Simulation summary

Crystal & Space group & Theory & Result \\
\hline
Na$_{2}$Co(NO$_{3}$)$_{4}$ & P2$_{1}$/c, #14 & r2SCAN+U shifted to the HSE06 gap & refractive index n along [010] at λ = 589 nm 1.62; refractive index at 589 nm at 12° to the c axis 1.63; refractive index n at 28° from [100] (λ = 589 nm) 1.64 \\
Np$_{2}$BrF$_{6}$ & C2/m, #12 & r2SCAN & effective density of states in the valence band at 300 K 1e+21 per cm³; energy offset ΔE to the next same-spin valence band 0.26 eV; energy separation between the spin-up and spin-down valence-band maxima 1.60 eV \\
La$_{2}$Mg$_{6}$In$_{3}$ & P$\bar{6}$2m, #189 & r2SCAN & electronic DOS at the Fermi energy 0.54 per eV per atom \\
Gd$_{3}$BiSn$_{4}$O$_{14}$ & R$\bar{3}$m, #166 & r2SCAN & magnetization M 0.32 Bohr magnetons per atom \\
Ba$_{2}$Y$_{3}$Si$_{2}$O$_{8}$F$_{5}$ & Pba2, #32 & r2SCAN & energy spacing of the two uppermost valence bands 0.00 eV \\
GeP$_{3}$ & R$\bar{3}$m, #166 & r2SCAN & average Ge Bader charge 0.59 e; average P Bader charge -0.20 e \\
Ag$_{7}$Au$_{3}$In$_{2}$ & Cmmm, #65 & r2SCAN & per-atom electron population of the occupied Ag(4d) states 9.8; centroid of the occupied Ag 4d PDOS (E$_{F}$ = 0) -4.86 eV; per-atom electron population of the occupied Au(5d) states 9.7; centroid of the occupied Au 5d PDOS (E$_{F}$ = 0) -4.49 eV; per-atom electron population of the occupied In(5s) states 1.5; centroid of the occupied In 5s PDOS (E$_{F}$ = 0) -5.60 eV \\
Ba$_{2}$AlAsSe$_{5}$ & Pnma, #62 & r2SCAN+rVV10 & average Ba Bader charge 1.48 e; average Al Bader charge 2.22 e; average As Bader charge 0.60 e; average Se Bader charge -1.15 e \\